Ti₃TaIn₂ (#123) by LAK => atomic volume 19 Å3/atom
Fe₂Pd₄CuPt (#65), external pressure of 16 GPa by MACE-MPA-0 (machine-learned potential) => atomic volume 13 Å3/atom